Simulation summary

* Pd$_{2}$LaGe$_{2}$ (I4/mmm), +3% [100] uniaxial strain, lateral dimensions fixed: SevenNet-0 (machine-learned potential) E$_{strain}$ 7.383 meV/atom, uniaxial stress (tension positive) 3.776 GPa
* NbTa (P4/mmm): SCAN N(E) within ~0.2 eV of E$_{F}$ 1.108 states/eV per atom
* W$_{2}$S$_{3}$Se (Pmm2), [001] axis strained uniaxially by +2%: GFN1-xTB (tight binding) (remark: without LO-TO splitting) highest optical phonon frequency at Γ 439 cm-1
* W4SeTe7 (Pm), +3.38% shear strain between [001] and [010]: PBE+D3(BJ) avg. NN distance r$_{NN}$ 2.715 Å, shortest W–neighbor distance in the first coordination shell 2.628 Å, distance from W to its farthest first-shell neighbor 2.879 Å
* 2H-carborundum, +1.12% [0001]/[1-100] shear strain: DFT (PBEsol) static dielectric constant κ 10.6 [lab value: unstrained SiC (α, P63mc): static permittivity = 9.7 (298 K)]
* Ga$_{4}$TeSe$_{2}$S (P3m1), -3.6% equibiaxial strain in (0001): r2SCAN+D4 (remark: without LO-TO splitting) highest optical phonon frequency at Γ 342 cm-1
* HgCd$_{5}$S$_{6}$ (P-3m1): MACE-MPA-0 (machine-learned potential) formation energy from the elements -0.42 eV per atom
* La2IrSn4 (Amm2), +3% biaxial strain in the (010) plane, other dimensions held: DFT (PBEsol) avg. NN distance r$_{NN}$ 2.896 Å, shortest Sn–neighbor distance in the first coordination shell 2.589 Å, distance from Sn to its farthest first-shell neighbor 3.384 Å